Simulation summary

Within r²SCAN, ordered IrGa0.5Al0.5 in P4/mmm is found to have a resistivity at 300 K of 8 μΩ cm.